First-principles data

* pristine Pt(111), one impact of a neutral 6.8 eV Xe atom, incidence angle 30° from the surface normal, impact parameters 1.00 and 1.90 Å to two top-layer Pt atoms, slab at 0 K, depth measured from the topmost host atom, positive inward: r2SCAN molecular dynamics (remark: one trajectory, not a mean) projectile depth at 118.4 fs -1.67 Å, projectile depth at 160.4 fs -1.96 Å, projectile depth at 196.4 fs -2.41 Å, projectile depth at 232.4 fs -2.90 Å, projectile depth at 304.4 fs -3.90 Å, projectile depth at 340.4 fs -4.38 Å
* clean (-111) surface of monoclinic HfO2, one impact of a neutral 5 eV Cl atom, incident along the normal, aimed at a point 0.1 Å from the highest Hf atom, on a line that passes 1.69 Å from O at the top and 0.10 Å from Hf 0.9 Å below the top, slab at 0 K, depths below the host's highest atom, negative above it: r2SCAN molecular dynamics (remark: one trajectory, not a mean) projectile depth at 72.9 fs -1.51 Å, projectile depth at 90.2 fs -2.13 Å, projectile depth at 109.6 fs -2.74 Å
* bare W(100), one impact of a neutral 25 eV He atom, incident along the normal, on a line that passes 0.53 Å from W at the top and 1.73 Å from W 1.5 Å below the top, slab at 0 K, depths below the host's highest atom, negative above it: r2SCAN molecular dynamics (remark: one trajectory, not a mean) projectile depth at 13.1 fs -1.13 Å, projectile depth at 17.1 fs -1.61 Å, projectile depth at 20.9 fs -2.12 Å, projectile depth at 24.8 fs -2.65 Å, projectile depth at 28.6 fs -3.18 Å
* Si(100)-2×1 fully covered by F-Si-Si-F dimers, one impact of a neutral 5 eV Cl atom, incident along the normal, on a line that passes 1.31 Å from Si 2.5 Å below the top and 0.63 Å from Si 3.9 Å below the top, slab at 0 K, depths below the host's highest atom, negative above it: r2SCAN molecular dynamics (remark: one trajectory, not a mean) projectile depth at 73.8 fs -0.23 Å, projectile depth at 86.4 fs 0.39 Å, projectile depth at 97.7 fs 0.82 Å, projectile depth at 106.5 fs 1.05 Å, projectile depth at 175.5 fs 0.81 Å, projectile depth at 229.5 fs -0.43 Å
* rearranged form of amorphous SiO2 with F, one impact of a neutral 50 eV Ar atom, incident along the normal, aimed at a point 0.1 Å from the middle of the widest gap between the top atoms, on a line that passes 1.84 Å from F 0.5 Å below the top and 1.56 Å from O 1.2 Å below the top, slab at 0 K, depths below the host's highest atom, negative above it: r2SCAN molecular dynamics (remark: one trajectory, not a mean; a learned potential made the glass) projectile depth at 254.1 fs 6.00 Å